1. D022 HfGa<sub>3</sub>: LAK (remark: not checked against measurements) ballistic conductance per unit area across the (001) plane 0.462 ×10¹⁵ S/m², ballistic conductance per unit area across the (100) plane 0.525 ×10¹⁵ S/m², ballistic conductance per unit area across the (110) plane 0.481 ×10¹⁵ S/m², ballistic conductance per unit area across the (101) plane 0.523 ×10¹⁵ S/m², ballistic conductance per unit area across the (111) plane 0.484 ×10¹⁵ S/m², average Sharvin conductance per unit area over all plane orientations 0.498 ×10¹⁵ S/m²
2. rock-salt ScS [Fm-3m], r2SCAN structure: r2SCAN ballistic conductance per unit area across the (001) plane 0.801 ×10¹⁵ S/m², ballistic conductance per unit area across the (110) plane 0.881 ×10¹⁵ S/m², ballistic conductance per unit area across the (111) plane 0.915 ×10¹⁵ S/m²